Computed values

Q: What does r2SCAN+rVV10 give for the etch step (*Si)2(*SiH)SiI + HI(g) → (*Si)2SiI2 + *SiH2 (HI breaking the Si-Si dimer bond) on Si(100)-(2×1), with one H on each dimer atom (1.18 nm² cell)?
A: The zero-point correction to the reaction energy (from the separated reactants to the product) is 0.09 eV.

Task: estimate the r2SCAN+rVV10 result for the reaction GeH2(g) → GeH2* (addition to dangling bonds; the Ge atom bridges the two sites) at the two atoms of one dimer (bare Ge and bare Ge) on otherwise H-covered Si(001)-2×1 (2.36 nm² cell).
Answer: zero-point correction to the reaction energy (from the separated reactants to the product) 0.14 eV